DFT results

Compound	Space group	expt.	Functional	Result
Nb2Cd3Cs2S9	P1	-	DD-r²SCANH with spin-orbit coupling	calculated bandgap 3.85 eV
Re4GdGeB	Cmmm	-	r2SCAN	total magnetic moment per atom 0.00 μB/atom
BePd3La	Pm-3m	-	PBE	total magnetic moment per atom 0.00 μB/atom
PtOsYbB2	C2/c	-	r2SCAN	total magnetic moment per atom 0.00 μB/atom
monoclinic Cu2SiS3	Cc	-	HSE06	ΔE_f -0.58 eV/atom
CrFeBa2O8	I-4	-	r²SCAN+U	D_calc 4.54 g/cm^3; energy relative to competing phases 96 meV/atom
TaCs2I7	Fm-3m	-	r²SCAN+rVV10	D_calc 4.34 g/cm^3; energy relative to competing phases 192 meV/atom; cohesive energy (E_coh) 2.88 eV/atom
YbSrSb	I4/mmm	-	r2SCAN	D_calc 6.32 g/cm^3; energy relative to competing phases -37 meV/atom; cohesive energy (E_coh) 3.21 eV/atom; electronic DOS g(E_F) 0.51 per eV per atom
Ag6Cs12F19	P1	-	HSE06	calculated bandgap 1.88 eV
CrLiS2	P-3m1	-	PBEsol	total magnetic moment per atom 0.00 μB/atom
BaAg(CN)3	P4/nmm	-	r2SCAN	D_calc 3.54 g/cm^3; energy relative to competing phases 334 meV/atom; cohesive energy (E_coh) 5.40 eV/atom
CuNi3MnMg	R3m	-	r2SCAN	ΔE_f -0.12 eV/atom
B2SeS	P2/m	-	HSE06	calculated bandgap 2.63 eV
PtYGe	I41md	-	r2SCAN	D_calc 9.46 g/cm^3; energy relative to competing phases 75 meV/atom; cohesive energy (E_coh) 5.72 eV/atom; electronic DOS g(E_F) 0.49 per eV per atom
K2S2O7	C2	K2S2O7 (monoclinic, C2/c): formation enthalpy -1984.5 kJ/mol (298 K)	PBE	ΔE_f -1.65 eV/atom
TaLaSrO5	C2	-	HSE06	calculated E_g (direct) 5.29 eV